Formula  System  Theory  Remark  Result
180° domain wall on the (31-40) plane in wurtzite BeO  IDB*, kink density 1 per 3.5 cells, wall displacement via kink migration, ε_xx = ε_yy = +4% with z along the polar axis  HSE06 on r2SCAN+rVV10 geometries  not checked against measurements  wall energy 191 mJ/m²; barrier for the whole wall to move one step 119.8 mJ/m²
180° domain wall of (010) orientation in Hf0.986Si0.014O2 in its polar orthorhombic Pca2_1 structure  wall without reversal of the tetragonal pattern, polar layer facing polar layer, one random supercell of 216 sites  r2SCAN+rVV10  not checked against measurements; the walls aren't all flat; a lower form on the path isn't counted  wall energy 334 mJ/m²
the 180° domain wall on (11-20) in R3c LiNb0.364Ta0.636O3  the Y wall, one random arrangement of 220 sites  r2SCAN on r2SCAN+rVV10 geometries  not checked against measurements  wall energy 111 mJ/m²; mean barrier for the wall to move one step, held flat 27 mJ/m²
180° domain wall of (010) orientation in ZrO2 in its polar orthorhombic Pca2_1 structure  with the tetragonal pattern reversed and the polar layers shifted by half a cell, strained across the polar axis by 0% along a and +1.5% along b  r2SCAN+rVV10  not checked against measurements; the cell's two walls differ  wall energy 309.7 mJ/m²; barrier for the whole wall to move one step (with oxygen staying in its cation tetrahedron) 298.0 mJ/m²; field that removes the barrier for the whole wall to move at 0 K (with oxygen staying in its cation tetrahedron) 29 MV/cm
180° domain wall on the (11-20) plane in wurtzite Al0.708Sc0.292N  a-plane (armchair) inversion domain boundary, one random occupation of 240 lattice sites  r2SCAN+rVV10  not checked against measurements  wall energy 235 mJ/m²; mean barrier for the wall to move one step, held flat 178 mJ/m²
180° domain wall of (110) orientation in Zr0.75Hf0.25O2 in its polar orthorhombic Pca2_1 structure  with the tetragonal pattern kept and the polar layers in register, cations ordered with one Hf in each 12-atom cell  LDA on r2SCAN+rVV10 geometries  not checked against measurements; the cell's two walls differ  wall energy 312.4 mJ/m²; barrier for the whole wall to move one step (with oxygen staying in its cation tetrahedron) 60.1 mJ/m²
the 180° domain wall on (10-10) in wurtzite AgI  the zigzag inversion boundary IDB*, at +3% biaxial strain across the polar axis  r2SCAN meta-GGA  not checked against measurements  wall energy 25.8 mJ/m²; barrier for the whole wall to move one step 37.2 mJ/m²; change in polarization across the wall 37.0 μC/cm²
LiTaO3 (space group R3c), 180° domain boundary on (10-10)  X-oriented 180° domain wall, biaxially strained by -3% transverse to the polar axis  HSE06 on r2SCAN+rVV10 geometries  not checked against measurements; the cell's two walls differ  wall energy 101.7 mJ/m²; barrier for the whole wall to move one step 19.3 mJ/m²
the 180° domain wall on (31-40) in wurtzite CdSe  an IDB* with a kink every 3½ cells, whose step moves those kinks, at +3% biaxial strain across the polar axis  r2SCAN+rVV10  not checked against measurements  wall energy 89.1 mJ/m²; barrier for the whole wall to move one step 33.1 mJ/m²; field that removes the barrier for the whole wall to move at 0 K 15 MV/cm; change in polarization across the wall 88.8 μC/cm²
180° domain wall on the (10-10) plane in wurtzite Al0.333Ga0.667N  zigzag inversion domain boundary (IDB*), single random configuration of 216 sites  r2SCAN on r2SCAN+rVV10 geometries  not checked against measurements  wall energy 311 mJ/m²; mean barrier for the wall to move one step, held flat 559 mJ/m²
the 180° domain wall on (010) in polar orthorhombic (Pca21) Zr0.929Ti0.071O2  with the tetragonal pattern reversed and the polar layers in register, which is locally Pbca, one random arrangement of 168 sites  LDA on r2SCAN+rVV10 geometries  not checked against measurements  wall energy -22 mJ/m²; mean barrier for the wall to move one step, held flat (with oxygen crossing the cation plane) 199 mJ/m²
the 180° domain wall on (100) in polar orthorhombic (Pca21) HfO2  with the tetragonal pattern kept and the polar layers in register, at +1% biaxial strain across the polar axis  r2SCAN+rVV10  not checked against measurements  wall energy 249.4 mJ/m²; barrier for the whole wall to move one step (with oxygen staying in its cation tetrahedron) 121.5 mJ/m²; field that removes the barrier for the whole wall to move at 0 K (with oxygen staying in its cation tetrahedron) 14 MV/cm; change in polarization across the wall (with oxygen staying in its cation tetrahedron) 101.3 μC/cm²; expansion across the wall 4 pm
180° domain wall on the (21-30) plane in wurtzite GaN  IDB*, kink density 1 per 2.5 cells, wall displacement via kink migration, ε_xx = ε_yy = +3% with z along the polar axis  LDA on r2SCAN+rVV10 geometries  not checked against measurements  wall energy 327.3 mJ/m²; barrier for the whole wall to move one step 170.1 mJ/m²
180° domain wall on the (21-30) plane in wurtzite CuBr  IDB*, kink density 1 per 2.5 cells, wall displacement via kink migration, ε_xx = ε_yy = +3% with z along the polar axis  DFT (PBEsol)  not checked against measurements  wall energy 15.7 mJ/m²; barrier for the whole wall to move one step 32.2 mJ/m²; change in polarization across the wall 54.2 μC/cm²
the 180° domain wall on (21-30) in wurtzite Al0.083Ga0.917N  an IDB* with a kink every 2½ cells, whose step moves those kinks, one random arrangement of 216 sites  r2SCAN+rVV10  not checked against measurements  wall energy 387 mJ/m²
180° domain wall of (010) orientation in Hf0.857La0.071Ta0.071O2 in its polar orthorhombic Pca2_1 structure  tetragonal pattern in antiphase across the wall, in-register polar layers, local Pbca (space group 61) arrangement, 168-site random-alloy model, one configuration only  LDA on r2SCAN+rVV10 geometries  not checked against measurements  wall energy -55 mJ/m²; mean barrier for the wall to move one step, held flat (with oxygen crossing the cation plane) 292 mJ/m²